Calculated properties

With DFT-PBEsol, we obtain for the LaPtSbO₆(112̄0) surface (P312) (5.3 Å slab) a CBM depth below vacuum of 5.23 eV. Calculations on a free-standing 2D crystal of LaFI₂ (P6₃/mmc) (4L) with TPSS yield a CBM depth below vacuum of 3.77 eV. With DFT-HSE06, we obtain for the (11-20) surface of RbScS2 (R-3m) (11.4 Å film) a CBM depth below vacuum of 1.91 eV. Calculations on the Cu₂CdSiS₄(100) surface (I4̄2m) (5.4 Å slab) with r²SCAN+SOC yield a CBM depth below vacuum of 4.62 eV. Calculations on the TlFeBr₃(001) surface (Pnma) (7.5 Å slab) with DFT-r2SCAN yield a CBM depth below vacuum of 3.80 eV. Calculations on the RbPbTlBr₆(112̄0) surface (P312) (7.5 Å slab) with PBEsol+D3(BJ) yield a CBM depth below vacuum of 4.80 eV. Calculations on neutral platinum on the selenium site (site 3 of 4) in a sheet of Hf₂PtSe₄Te₂ (periodic cell with 27 atoms) with mTASK yield a CBM depth below vacuum of 4.53 eV. With N12, we obtain for the (100) surface of Ba4SbTe2Cl (I4/mmm) (6.9 Å film) a CBM depth below vacuum of 2.01 eV.